Simulation summary

Task: estimate the r²SCAN+rVV10 result for the reaction [C4H9S]* + HfCp(OMe)3 → OMe* + [C4H9S]Hf(C5H5)(OMe)2 (HfCp(OMe)3 = (cyclopentadienyl)trimethoxohafnium) at a full inhibitor layer of butanethiol (bound by BuSH → C4H9S* + ½ H2; 6.1 per nm²), less one molecule per cell, on bare W(110) surface (1.48 nm² periodic slab model) (remark: not checked against measurements; from a constrained structure, not a true saddle; the reference layer relaxed to a lower form).
Answer: transition-state energy (relative to the separated reactants) 2.78 eV and activation barrier (from the adsorbed state) 3.51 eV

Task: estimate the transition-state theory on r²SCAN+rVV10 result for the reaction O-H* + Cu(dmap)2 → O-Cu(dmap)* + Hdmap (Cu(dmap)2 = bis(1-dimethylamino-2-propoxo)copper) on methylated amorphous SiO2 with 2.8 × 10¹⁴ Si-CH3/cm² and 1.4 × 10¹⁴ OH/cm² (SiOCH model) (1.45 nm² supercell, gas pressure 10 Pa) (remark: not checked against measurements; one patch of a glass that a learned potential made; the slab may have a lower form).
Answer: Arrhenius activation energy of desorption of the gaseous product (250 °C) 1.05 eV, log10 of the prefactor of desorption of the gaseous product in s⁻¹ (250 °C) 19.3 and log10 of the rate constant of desorption of the gaseous product in s⁻¹ (250 °C) 9.2